Computed values

| formula | space group | system | functional | remark | result |
|---|---|---|---|---|---|
| C diffusion along the coincidence interface of Mo(110) with N-terminated wurtzite AlN(000-1) | - | 6:5 coincidence cell, rotation angle 19.5°, AlN strained by 1.4% and -0.6% | PBEsol | the same calculation in r2SCAN missed its lab check; an idealized interface; some host atoms leave their sites in the lowest form | Em of interstitial C along [-111] 1.87 eV; Em of interstitial C along [1-12] 1.87 eV |
| NbB2 | P6/mmm | O trapped at a vacancy of B, O next to 1 B, including the vacancy's formation, O taken from H2O with release of H2, removed B referred to the pure element | r2SCAN | not checked against measurements; the real crystal is probably full of vacancies, unlike this ideal one | solution energy E_sol excluding zero-point energy 3.33 eV; ZPE-corrected solution energy 3.11 eV |